formula & space group & case & functional & remark & result \\
\hline
trigonal Li$_2$Si$_3$B$_2$O$_{10}$ & #152 & - & DFT-r2SCAN & - & position of the strongest infrared absorption line in the range 770 to 1250 cm⁻¹ 979 1/cm; fraction of the full-spectrum IR intensity in the strongest line between 770 and 1250 cm⁻¹ 22 %; integrated molar absorption coefficient of the strongest IR line from 770 to 1250 cm⁻¹ 3304 km/mol per formula unit; ΣI_IR/V (770–1250 cm⁻¹) 64.26 km/mol per Å³ \\
scheelite ScPO$_4$ & - & - & DFT-r2SCAN & - & position of the strongest infrared absorption line in the range 770 to 1250 cm⁻¹ 975 1/cm; fraction of the full-spectrum IR intensity in the strongest line between 770 and 1250 cm⁻¹ 41 %; integrated molar absorption coefficient of the strongest IR line from 770 to 1250 cm⁻¹ 2560 km/mol per formula unit; ΣI_IR/V (770–1250 cm⁻¹) 58.75 km/mol per Å³ \\
calcite-type AlBO$_3$ & - & window: 770 1250 & DFT-PBEsol & - & position of the strongest infrared absorption line in the range 770 to 1250 cm⁻¹ 1243 1/cm; integrated molar absorption coefficient of the strongest IR line from 770 to 1250 cm⁻¹ 2164 km/mol per formula unit; ΣI_IR/V (770–1250 cm⁻¹) 54.50 km/mol per Å³; fraction of the full-spectrum IR intensity in the strongest line between 770 and 1250 cm⁻¹ 48 %; ω$_{max}$(Γ) without LO-TO splitting 1249 1/cm \\
cubic BPO$_4$ & #205 & - & DFT-r2SCAN & - & position of the strongest infrared absorption line in the range 770 to 1250 cm⁻¹ 898 1/cm; fraction of the full-spectrum IR intensity in the strongest line between 770 and 1250 cm⁻¹ 27 %; integrated molar absorption coefficient of the strongest IR line from 770 to 1250 cm⁻¹ 1749 km/mol per formula unit; ΣI_IR/V (770–1250 cm⁻¹) 71.46 km/mol per Å³ \\
ScAl(BO3)2 & R-3 & - & DFT-r2SCAN & - & position of the strongest infrared absorption line in the range 770 to 1250 cm⁻¹ 1243 1/cm; fraction of the full-spectrum IR intensity in the strongest line between 770 and 1250 cm⁻¹ 49 %; integrated molar absorption coefficient of the strongest IR line from 770 to 1250 cm⁻¹ 4898 km/mol per formula unit; ΣI_IR/V (770–1250 cm⁻¹) 54.96 km/mol per Å³ \\
orthorhombic LiBO$_2$ & #29 & - & DFT-r2SCAN & with a line 97% as strong at 829 cm⁻¹ & position of the strongest infrared absorption line in the range 770 to 1250 cm⁻¹ 866 1/cm \\
gamma-Si3N4 & Fd-3m & - & DFT-r2SCAN & - & position of the strongest infrared absorption line in the range 770 to 1250 cm⁻¹ 812 1/cm; fraction of the full-spectrum IR intensity in the strongest line between 770 and 1250 cm⁻¹ 26 %; integrated molar absorption coefficient of the strongest IR line from 770 to 1250 cm⁻¹ 2754 km/mol per formula unit; ΣI_IR/V (770–1250 cm⁻¹) 47.70 km/mol per Å³ \\
tetragonal TiSi$_5$N$_8$ & #82 & - & DFT-r2SCAN & - & position of the strongest infrared absorption line in the range 770 to 1250 cm⁻¹ 777 1/cm; fraction of the full-spectrum IR intensity in the strongest line between 770 and 1250 cm⁻¹ 47 %; integrated molar absorption coefficient of the strongest IR line from 770 to 1250 cm⁻¹ 9798 km/mol per formula unit; ΣI_IR/V (770–1250 cm⁻¹) 122.69 km/mol per Å³ \\
rhombohedral CaHf(BO$_3$)$_2$ & #148 & - & DFT-r2SCAN & - & position of the strongest infrared absorption line in the range 770 to 1250 cm⁻¹ 1221 1/cm; integrated molar absorption coefficient of the strongest IR line from 770 to 1250 cm⁻¹ 6289 km/mol per formula unit; ΣI_IR/V (770–1250 cm⁻¹) 56.61 km/mol per Å³ \\